Relaxed structures from a DFT study of the step NMe2* → MeN=CH2* + H* (earlier: NMe2 is adsorbed alone) on bare Mo(110)

They can include metastable forms, forms that only their symmetry keeps from distorting, and reference structures, such as a clean host or a free molecule. Many lattices were held, and may come from another functional. Learned potentials proposed many of the starting structures, and made any amorphous part.

A slab (2 C, 6 H, 64 Mo and 1 N atoms), relaxed in r2SCAN+rVV10 with the first 32 atoms held:
73
Lattice="10.8912 0 0 -3.6304 10.2683 0 0 0 20" pbc="T T F"
Mo 0.908 1.284 4.75
Mo 3.63 1.284 4.75
Mo 6.353 1.284 4.75
Mo 9.076 1.284 4.75
Mo 0 3.851 4.75
Mo 2.723 3.851 4.75
Mo 5.446 3.851 4.75
Mo 8.168 3.851 4.75
Mo -0.908 6.418 4.75
Mo 1.815 6.418 4.75
Mo 4.538 6.418 4.75
Mo 7.261 6.418 4.75
Mo -1.815 8.985 4.75
Mo 0.908 8.985 4.75
Mo 3.63 8.985 4.75
Mo 6.353 8.985 4.75
Mo 0 0 6.973
Mo 2.723 0 6.973
Mo 5.446 0 6.973
Mo 8.168 0 6.973
Mo -0.908 2.567 6.973
Mo 1.815 2.567 6.973
Mo 4.538 2.567 6.973
Mo 7.261 2.567 6.973
Mo -1.815 5.134 6.973
Mo 0.908 5.134 6.973
Mo 3.63 5.134 6.973
Mo 6.353 5.134 6.973
Mo -2.723 7.701 6.973
Mo 0 7.701 6.973
Mo 2.723 7.701 6.973
Mo 5.446 7.701 6.973
Mo 0.893 1.284 9.196
Mo 3.618 1.295 9.215
Mo 6.346 1.295 9.203
Mo 9.075 1.285 9.202
Mo 0.007 3.838 9.203
Mo 2.735 3.838 9.215
Mo 8.17 3.849 9.202
Mo 5.461 3.85 9.196
Mo -0.909 6.417 9.199
Mo 1.814 6.418 9.187
Mo 4.538 6.42 9.206
Mo 7.264 6.419 9.209
Mo -1.815 8.983 9.206
Mo 0.909 8.984 9.187
Mo 3.632 8.985 9.199
Mo 6.35 8.983 9.209
Mo 8.166 0.005 11.325
Mo 10.872 0.014 11.323
Mo -0.877 2.559 11.327
Mo 7.23 2.576 11.327
Mo -1.813 5.129 11.325
Mo 0.892 5.147 11.311
Mo 6.372 5.12 11.323
Mo 3.636 5.166 11.293
Mo 0.014 7.687 11.317
Mo 2.709 7.716 11.317
Mo 5.46 7.709 11.325
Mo 8.154 7.693 11.325
Mo -0.913 10.236 11.293
Mo 1.831 10.255 11.311
Mo 4.524 2.516 11.42
Mo 1.829 2.618 11.419
N 3.176 2.566 13.16
H 3.069 0.439 13.491
H 3.282 4.691 13.494
C 3.131 1.394 14.046
C 3.22 3.736 14.048
H 4.041 1.321 14.657
H 2.256 1.44 14.708
H 4.095 3.689 14.71
H 2.31 3.808 14.659

A slab (2 C, 6 H, 64 Mo and 1 N atoms), relaxed in rev-vdW-DF2 with the first 32 atoms held:
73
Lattice="10.8912 0 0 -3.6304 10.2683 0 0 0 20" pbc="T T F"
Mo 0.908 1.284 4.75
Mo 3.63 1.284 4.75
Mo 6.353 1.284 4.75
Mo 9.076 1.284 4.75
Mo 0 3.851 4.75
Mo 2.723 3.851 4.75
Mo 5.446 3.851 4.75
Mo 8.168 3.851 4.75
Mo -0.908 6.418 4.75
Mo 1.815 6.418 4.75
Mo 4.538 6.418 4.75
Mo 7.261 6.418 4.75
Mo -1.815 8.985 4.75
Mo 0.908 8.985 4.75
Mo 3.63 8.985 4.75
Mo 6.353 8.985 4.75
Mo 0 0 6.973
Mo 2.723 0 6.973
Mo 5.446 0 6.973
Mo 8.168 0 6.973
Mo -0.908 2.567 6.973
Mo 1.815 2.567 6.973
Mo 4.538 2.567 6.973
Mo 7.261 2.567 6.973
Mo -1.815 5.134 6.973
Mo 0.908 5.134 6.973
Mo 3.63 5.134 6.973
Mo 6.353 5.134 6.973
Mo -2.723 7.701 6.973
Mo 0 7.701 6.973
Mo 2.723 7.701 6.973
Mo 5.446 7.701 6.973
Mo 0.893 1.285 9.191
Mo 3.618 1.296 9.21
Mo 6.345 1.296 9.199
Mo 9.074 1.286 9.198
Mo 0.008 3.838 9.199
Mo 2.735 3.838 9.21
Mo 5.46 3.849 9.191
Mo 8.17 3.848 9.197
Mo -0.909 6.417 9.194
Mo 1.814 6.419 9.183
Mo 4.538 6.42 9.201
Mo 7.263 6.419 9.204
Mo -1.815 8.982 9.201
Mo 0.909 8.984 9.183
Mo 3.632 8.985 9.194
Mo 6.351 8.983 9.203
Mo 8.166 0.005 11.319
Mo 10.874 0.012 11.317
Mo -0.877 2.559 11.322
Mo 7.229 2.575 11.322
Mo -1.813 5.129 11.319
Mo 0.893 5.146 11.304
Mo 6.37 5.122 11.317
Mo 3.639 5.166 11.284
Mo 0.013 7.686 11.312
Mo 2.71 7.717 11.312
Mo 5.46 7.71 11.32
Mo 8.155 7.692 11.32
Mo -0.917 10.236 11.284
Mo 1.83 10.257 11.304
Mo 4.526 2.512 11.414
Mo 1.827 2.622 11.414
N 3.176 2.566 13.156
H 3.067 0.43 13.48
H 3.286 4.703 13.481
C 3.126 1.39 14.043
C 3.225 3.742 14.044
H 4.042 1.315 14.663
H 2.242 1.436 14.707
H 4.109 3.696 14.709
H 2.309 3.817 14.662

A slab (2 C, 6 H, 64 Mo and 1 N atoms), relaxed in PBEsol with the first 32 atoms held:
73
Lattice="10.8912 0 0 -3.6304 10.2683 0 0 0 20" pbc="T T F"
Mo 0.908 1.284 4.75
Mo 3.63 1.284 4.75
Mo 6.353 1.284 4.75
Mo 9.076 1.284 4.75
Mo 0 3.851 4.75
Mo 2.723 3.851 4.75
Mo 5.446 3.851 4.75
Mo 8.168 3.851 4.75
Mo -0.908 6.418 4.75
Mo 1.815 6.418 4.75
Mo 4.538 6.418 4.75
Mo 7.261 6.418 4.75
Mo -1.815 8.985 4.75
Mo 0.908 8.985 4.75
Mo 3.63 8.985 4.75
Mo 6.353 8.985 4.75
Mo 0 0 6.973
Mo 2.723 0 6.973
Mo 5.446 0 6.973
Mo 8.168 0 6.973
Mo -0.908 2.567 6.973
Mo 1.815 2.567 6.973
Mo 4.538 2.567 6.973
Mo 7.261 2.567 6.973
Mo -1.815 5.134 6.973
Mo 0.908 5.134 6.973
Mo 3.63 5.134 6.973
Mo 6.353 5.134 6.973
Mo -2.723 7.701 6.973
Mo 0 7.701 6.973
Mo 2.723 7.701 6.973
Mo 5.446 7.701 6.973
Mo 0.893 1.283 9.168
Mo 3.618 1.294 9.185
Mo 6.345 1.296 9.175
Mo 9.074 1.286 9.174
Mo 0.008 3.838 9.175
Mo 2.735 3.839 9.185
Mo 8.17 3.848 9.174
Mo 5.46 3.851 9.168
Mo -0.909 6.416 9.171
Mo 1.815 6.418 9.161
Mo 4.539 6.42 9.178
Mo 7.264 6.419 9.18
Mo -1.816 8.982 9.178
Mo 0.908 8.984 9.161
Mo 3.632 8.986 9.171
Mo 6.35 8.983 9.18
Mo 3.638 5.164 11.237
Mo -0.915 10.239 11.237
Mo 8.165 0.005 11.264
Mo 10.872 0.011 11.263
Mo -0.877 2.56 11.266
Mo 7.229 2.574 11.266
Mo -1.811 5.129 11.264
Mo 0.894 5.146 11.252
Mo 6.372 5.123 11.263
Mo 0.012 7.686 11.258
Mo 2.711 7.717 11.258
Mo 5.459 7.71 11.266
Mo 8.155 7.692 11.266
Mo 1.829 10.256 11.252
Mo 4.523 2.513 11.353
Mo 1.83 2.621 11.353
N 3.176 2.566 13.073
H 3.106 0.428 13.387
H 3.246 4.704 13.389
C 3.133 1.396 13.952
C 3.218 3.735 13.953
H 4.043 1.331 14.584
H 2.239 1.422 14.606
H 4.112 3.709 14.607
H 2.308 3.8 14.585

A slab (2 C, 6 H, 64 Mo and 1 N atoms), relaxed in r2SCAN+rVV10 with the first 32 atoms held:
73
Lattice="10.8912 0 0 -3.6304 10.2683 0 0 0 20" pbc="T T F"
Mo 0.908 1.284 4.75
Mo 3.63 1.284 4.75
Mo 6.353 1.284 4.75
Mo 9.076 1.284 4.75
Mo 0 3.851 4.75
Mo 2.723 3.851 4.75
Mo 5.446 3.851 4.75
Mo 8.168 3.851 4.75
Mo -0.908 6.418 4.75
Mo 1.815 6.418 4.75
Mo 4.538 6.418 4.75
Mo 7.261 6.418 4.75
Mo -1.815 8.985 4.75
Mo 0.908 8.985 4.75
Mo 3.63 8.985 4.75
Mo 6.353 8.985 4.75
Mo 0 0 6.973
Mo 2.723 0 6.973
Mo 5.446 0 6.973
Mo 8.168 0 6.973
Mo -0.908 2.567 6.973
Mo 1.815 2.567 6.973
Mo 4.538 2.567 6.973
Mo 7.261 2.567 6.973
Mo -1.815 5.134 6.973
Mo 0.908 5.134 6.973
Mo 3.63 5.134 6.973
Mo 6.353 5.134 6.973
Mo -2.723 7.701 6.973
Mo 0 7.701 6.973
Mo 2.723 7.701 6.973
Mo 5.446 7.701 6.973
Mo 0.885 1.274 9.18
Mo 3.617 1.289 9.213
Mo 6.342 1.296 9.204
Mo 9.069 1.286 9.205
Mo 0.001 3.841 9.201
Mo 2.73 3.839 9.202
Mo 5.448 3.849 9.212
Mo 8.169 3.85 9.204
Mo -0.9 6.411 9.207
Mo 1.822 6.409 9.207
Mo 4.564 6.438 9.174
Mo 7.267 6.417 9.203
Mo -1.816 8.981 9.205
Mo 0.908 8.982 9.191
Mo 3.635 8.988 9.199
Mo 6.354 8.986 9.208
Mo -0.001 0.018 11.318
Mo 5.408 0.017 11.319
Mo -0.887 2.572 11.323
Mo 7.24 2.577 11.333
Mo -1.803 5.13 11.319
Mo 6.359 5.117 11.332
Mo 3.692 5.17 11.313
Mo 0.005 7.69 11.335
Mo 2.733 7.704 11.328
Mo 5.457 7.703 11.317
Mo 8.159 7.689 11.323
Mo -0.91 10.219 11.296
Mo 4.53 10.265 11.315
Mo 1.809 2.582 11.386
Mo 0.942 5.095 11.401
Mo 4.548 2.506 11.452
H 1.273 6.804 12.464
N 3.076 2.854 13.06
C 2.57 4.206 13.081
H 3.415 4.952 13.324
H 1.835 4.396 13.877
H 3.34 1.099 14.174
C 3.075 2.147 14.34
H 2.083 2.194 14.804
H 3.811 2.592 15.02

A slab (2 C, 6 H, 64 Mo and 1 N atoms), relaxed in rev-vdW-DF2 with the first 32 atoms held:
73
Lattice="10.8912 0 0 -3.6304 10.2683 0 0 0 20" pbc="T T F"
Mo 0.908 1.284 4.75
Mo 3.63 1.284 4.75
Mo 6.353 1.284 4.75
Mo 9.076 1.284 4.75
Mo 0 3.851 4.75
Mo 2.723 3.851 4.75
Mo 5.446 3.851 4.75
Mo 8.168 3.851 4.75
Mo -0.908 6.418 4.75
Mo 1.815 6.418 4.75
Mo 4.538 6.418 4.75
Mo 7.261 6.418 4.75
Mo -1.815 8.985 4.75
Mo 0.908 8.985 4.75
Mo 3.63 8.985 4.75
Mo 6.353 8.985 4.75
Mo 0 0 6.973
Mo 2.723 0 6.973
Mo 5.446 0 6.973
Mo 8.168 0 6.973
Mo -0.908 2.567 6.973
Mo 1.815 2.567 6.973
Mo 4.538 2.567 6.973
Mo 7.261 2.567 6.973
Mo -1.815 5.134 6.973
Mo 0.908 5.134 6.973
Mo 3.63 5.134 6.973
Mo 6.353 5.134 6.973
Mo -2.723 7.701 6.973
Mo 0 7.701 6.973
Mo 2.723 7.701 6.973
Mo 5.446 7.701 6.973
Mo 0.885 1.274 9.174
Mo 3.617 1.29 9.208
Mo 6.341 1.296 9.201
Mo 9.069 1.286 9.201
Mo 0.001 3.841 9.195
Mo 2.729 3.84 9.196
Mo 5.448 3.849 9.208
Mo 8.17 3.849 9.198
Mo -0.9 6.411 9.202
Mo 1.822 6.408 9.203
Mo 4.563 6.439 9.167
Mo 7.267 6.416 9.198
Mo -1.816 8.98 9.198
Mo 0.908 8.982 9.187
Mo 3.636 8.989 9.192
Mo 6.355 8.986 9.203
Mo -0.001 0.015 11.312
Mo 5.41 0.015 11.315
Mo -0.888 2.57 11.318
Mo 7.24 2.576 11.328
Mo -1.801 5.127 11.314
Mo 6.361 5.118 11.327
Mo 3.693 5.167 11.303
Mo -0.001 7.692 11.328
Mo 2.734 7.707 11.322
Mo 5.457 7.702 11.312
Mo 8.16 7.689 11.318
Mo -0.912 10.22 11.29
Mo 4.528 10.266 11.309
Mo 4.546 2.506 11.444
Mo 1.809 2.582 11.374
Mo 0.941 5.098 11.392
H 1.271 6.808 12.467
N 3.074 2.852 13.055
C 2.571 4.209 13.074
H 3.425 4.962 13.318
H 1.83 4.405 13.875
H 3.337 1.084 14.171
C 3.078 2.142 14.339
H 2.082 2.197 14.815
H 3.828 2.585 15.02

A slab (2 C, 6 H, 64 Mo and 1 N atoms), relaxed in PBEsol with the first 32 atoms held:
73
Lattice="10.8912 0 0 -3.6304 10.2683 0 0 0 20" pbc="T T F"
Mo 0.908 1.284 4.75
Mo 3.63 1.284 4.75
Mo 6.353 1.284 4.75
Mo 9.076 1.284 4.75
Mo 0 3.851 4.75
Mo 2.723 3.851 4.75
Mo 5.446 3.851 4.75
Mo 8.168 3.851 4.75
Mo -0.908 6.418 4.75
Mo 1.815 6.418 4.75
Mo 4.538 6.418 4.75
Mo 7.261 6.418 4.75
Mo -1.815 8.985 4.75
Mo 0.908 8.985 4.75
Mo 3.63 8.985 4.75
Mo 6.353 8.985 4.75
Mo 0 0 6.973
Mo 2.723 0 6.973
Mo 5.446 0 6.973
Mo 8.168 0 6.973
Mo -0.908 2.567 6.973
Mo 1.815 2.567 6.973
Mo 4.538 2.567 6.973
Mo 7.261 2.567 6.973
Mo -1.815 5.134 6.973
Mo 0.908 5.134 6.973
Mo 3.63 5.134 6.973
Mo 6.353 5.134 6.973
Mo -2.723 7.701 6.973
Mo 0 7.701 6.973
Mo 2.723 7.701 6.973
Mo 5.446 7.701 6.973
Mo 4.566 6.443 9.142
Mo 0.885 1.271 9.151
Mo 3.616 1.289 9.185
Mo 6.34 1.297 9.179
Mo 9.069 1.286 9.179
Mo 0 3.839 9.172
Mo 2.729 3.838 9.167
Mo 5.447 3.85 9.185
Mo 8.169 3.849 9.176
Mo -0.899 6.409 9.18
Mo 1.824 6.408 9.178
Mo 7.268 6.416 9.176
Mo -1.816 8.979 9.176
Mo 0.907 8.983 9.165
Mo 3.635 8.991 9.17
Mo 6.355 8.987 9.181
Mo -0.912 10.22 11.239
Mo 0 0.016 11.258
Mo 5.408 0.017 11.263
Mo -0.887 2.571 11.263
Mo 1.816 2.588 11.322
Mo 7.237 2.576 11.273
Mo -1.802 5.127 11.26
Mo 0.945 5.096 11.339
Mo 6.36 5.117 11.274
Mo 3.69 5.164 11.251
Mo 0.001 7.691 11.275
Mo 2.733 7.707 11.268
Mo 5.457 7.701 11.257
Mo 8.16 7.689 11.263
Mo 4.528 10.266 11.254
Mo 4.541 2.507 11.393
H 1.28 6.799 12.384
N 3.079 2.856 12.989
C 2.573 4.204 12.987
H 3.433 4.971 13.221
H 1.841 4.417 13.796
H 3.324 1.09 14.095
C 3.073 2.152 14.265
H 2.074 2.212 14.739
H 3.824 2.584 14.953
